Q: What does PET-OMat-S+D3(BJ) (machine-learned potential) give for Sr2CrNbO6 (space group No. 12) (+2% axial strain in the [010] direction) (remark: not the ground state; without LO-TO splitting)?
A: The ω_max(Γ) is 804 cm⁻¹.

Q: What does r2SCAN give for Cu2HgGeS2Te2 (space group C2) (remark: without LO-TO splitting)?
A: The ω_max(Γ) is 333 cm⁻¹.

Q: What does optB88-vdW give for YTaAs (space group I4/mmm) (remark: without LO-TO splitting)?
A: The ω_max(Γ) is 216 cm⁻¹.

Task: estimate the rVV10 result for CdPSeS2 (space group No. 12) (remark: without LO-TO splitting).
Answer: ω_max(Γ) 522 cm⁻¹

Task: estimate the r2SCAN result for YRhC2 (space group No. 38) (-2% axial strain in the [010] direction) (remark: without LO-TO splitting).
Answer: ω_max(Γ) 1449 cm⁻¹

Q: What does HISS give for SnHfO4 (space group No. 47) (remark: without LO-TO splitting)?
A: The ω_max(Γ) is 834 cm⁻¹.

Q: What does r2SCAN give for NbMo2 (space group No. 63) (at 6 gigapascals) (remark: without LO-TO splitting)?
A: The ω_max(Γ) is 275 cm⁻¹.

Task: estimate the MACE-MPA-0 (machine-learned potential) result for YSi2Ge2 (space group No. 164) (remark: without LO-TO splitting).
Answer: ω_max(Γ) 281 cm⁻¹

Q: What does r2SCAN give for YGe3 (space group Cmcm) (+1.6% biaxial strain in the (010) plane) (remark: without LO-TO splitting)?
A: The ω_max(Γ) is 257 cm⁻¹.

Task: estimate the PBEsol result for CaAl2O4 (space group No. 11) (+1.2% axial strain in the [100] direction) (remark: without LO-TO splitting).
Answer: ω_max(Γ) 739 cm⁻¹

Task: estimate the LDA result for Pt3Al (space group No. 221) (remark: without LO-TO splitting).
Answer: ω_max(Γ) 224 cm⁻¹

Q: What does PET-OMAD-S (machine-learned potential) give for BaSr2Cu (space group No. 99) (remark: without LO-TO splitting)?
A: The ω_max(Γ) is 108 cm⁻¹.

Task: estimate the PBEsol result for Pd2InTi (space group No. 123) (remark: without LO-TO splitting).
Answer: ω_max(Γ) 238 cm⁻¹

Q: What does r²SCAN+rVV10 give for ordered Hf0.5Zr0.5Se1.5Te0.5 (space group No. 156) (+2% (0001) biaxial strain, out-of-plane dimension fixed) (remark: without LO-TO splitting)?
A: The ω_max(Γ) is 242 cm⁻¹.

Task: estimate the PBEsol result for CaSrGaSi (space group No. 38) (remark: without LO-TO splitting).
Answer: ω_max(Γ) 281 cm⁻¹

Q: What does PBEsol give for Sr8Co3Ru (space group No. 221) (at the lattice parameters of Sr8RuIr3) (remark: without LO-TO splitting)?
A: The ω_max(Γ) is 139 cm⁻¹.